{"formula": "wurtzite GaN", "sg": "P63mc", "case": "interstitial Pt, charge +3, spin 1/2, about C1 symmetry, nucleus: Ga with 4 N at 1.93 to 1.98 Å, 4.32 Å from the atom with the most spin", "xc": "r2SCAN on HSE06 geometries", "remark": "this charge is never the stable one", "C_Q(⁶⁹Ga) [MHz]": 21.4, "integrated spin magnetization in the atom's Voronoi volume [electrons]": 0.028}